Calculated properties

Q: What does optB88-vdW//r2SCAN+rVV10 give for the reaction Hf(NMe2)4 → Hf(NMe2)3* + NMe2* (Hf(NMe2)4 = tetrakis(dimethylamido)hafnium) at a full inhibitor layer of pivalic acid (bound by tBuCOOH → C5H9O2* + ½ H2; 3.8 per nm²), less one molecule per cell, on Ru(0001) (clean surface) (1.57 nm² of surface per supercell) (remark: not checked against measurements; from a constrained structure, not a true saddle; the inhibitors move aside, over an unknown barrier)?
A: The ETS − E(separated reactants) is 2.80 eV, the transition-state energy relative to the adsorbed state is 4.07 eV and the transition-state energy difference between the inhibited and uninhibited surfaces (inhibited − uninhibited, each at its best site) is 5.36 eV.

Task: estimate the scalar-relativistic r2SCAN result for a neutral Ru atom interacting with a neutral Os atom in vacuum (lowest-energy spin-unrestricted solution found).
Answer: difference between the numbers of majority- and minority-spin electrons at 1.1 Å 4, difference between the numbers of majority- and minority-spin electrons at 1.2 Å 2, difference between the numbers of majority- and minority-spin electrons at 1.3 Å 2, difference between the numbers of majority- and minority-spin electrons at 1.4 Å 2, difference between the numbers of majority- and minority-spin electrons at 1.5 Å 2 and difference between the numbers of majority- and minority-spin electrons at 1.6 Å 2

Q: What does ωB97M-V//ωB97X-D3(BJ) give for the gas-phase ion-pair formation e⁻ + RuHCl3 → RuHCl2⁺ + Cl⁻ + e⁻ (remark: not checked against measurements; a ground state's spin is unsure)?
A: The thermochemical threshold at 0 K is 8.55 eV.

Q: What does PBEsol on r2SCAN+rVV10 geometries give for rutile TiO2 codoped with 4 Sc_Ti and 4 Sb_Ti per 8 f.u. (lowest arrangement found, stress-free, space group Cmmm, the ideal rutile cell's axes a ≤ b) (remark: not checked against measurements)?
A: The mean Born dynamical charge of antimony in the a direction is 4.63 e, the ⟨Z*bb⟩ of Sb is 4.63 e, the average c-axis Born charge of antimony is 5.63 e, the mean Born dynamical charge of scandium in the a direction is 4.03 e, the ⟨Z*bb⟩ of Sc is 4.03 e and the average c-axis Born charge of scandium is 4.39 e.

Task: estimate the transition-state theory on HSE06-D3(BJ)//r2SCAN+rVV10 result for the reaction [C6H5N]H* + AlMe3 → [C6H5N]AlMe2* + CH4 (AlMe3 = trimethylaluminium) at a full inhibitor layer of aniline (bound by aniline + OH* → C6H6N* + H2O; 4.5 per nm²), less one molecule per cell, on amorphous Al2O3 with 7.2×10¹⁴ OH/cm² (lateral cell area 1.11 nm², under 10 Pa of gas) (remark: not checked against measurements; one patch of a glass that a learned potential made; the slab has a lower form; with estimated vibrations).
Answer: lg(r_net / s⁻¹) per site, competing pathways excluded, T = 150 °C -2.6, lg(r_net / s⁻¹) per site, competing pathways excluded, T = 250 °C -2.6 and lg(r_net / s⁻¹) per site, competing pathways excluded, T = 350 °C -2.5

Task: estimate the PBEsol on r2SCAN geometries result for Ta-site Ti at a (0001) planar stacking fault (SF) in tantalum disilicide (P6222) (rigid-body shift (1/6)[2-1-10]) (remark: not checked against measurements).
Answer: ΔE_seg (site adjacent to the fault plane, nearest position, negative = segregation favored) 0.180 eV and E_seg at the most stable site near the fault, negative for binding 0.044 eV

Task: estimate the RPBE//rev-vdW-DF2 result for the reaction CH2NCHC(CH2)O* + O* → CH2C(O)CHNCH* + OH* on Cu(111).
Answer: reaction barrier referenced to the separately adsorbed reactants 1.12 eV

Task: estimate the B3LYP-D4/C-PCM with no outer waters result for [Co(C5H5N)(H2O)5]²⁺(aq) (octahedral, quartet, ligand bound by 1 ring N; ligand, in any protonation state: pyridine).
Answer: max. harmonic vib. freq. 3831 cm-1